{"formula": "gaseous MoCp2H2", "case": "name: bis(cyclopentadienyl)dihydridomolybdenum", "xc": "B2GP-PLYP-D3(BJ)//ωB97X-D3(BJ)", "remark": "not checked against measurements", "vertical ionization potential [eV]": 6.38, "IP_ad [eV]": 6.22}
{"formula": "gaseous InMe(OSiH3)", "case": "name: methyl(siloxo)indium", "xc": "PBE0-D3(BJ)//ωB97X-D3(BJ)", "remark": "not checked against measurements", "vertical ionization potential [eV]": 7.83, "IP_ad [eV]": 6.74, "EA (vertical) [eV]": 1.53, "AEA [eV]": 1.94, "anion vertical electron detachment energy (VEDE) [eV]": 2.25}
{"formula": "gaseous RhCp(C2Me2)", "case": "name: (2-butyne)(cyclopentadienyl)rhodium", "xc": "ωB97M-V//ωB97X-D3(BJ)", "remark": "not checked against measurements", "vertical ionization potential [eV]": 7.69, "IP_ad [eV]": 6.92, "EA (vertical) [eV]": 0.28, "AEA [eV]": 0.70, "anion vertical electron detachment energy (VEDE) [eV]": 0.93}
{"formula": "gaseous AuO", "case": "name: gold monoxide", "xc": "CCSD(T)//ωB97X-D3(BJ)", "remark": "not checked against measurements", "vertical ionization potential [eV]": 9.95, "IP_ad [eV]": 9.97, "EA (vertical) [eV]": 2.44, "AEA [eV]": 2.46, "anion vertical electron detachment energy (VEDE) [eV]": 2.43}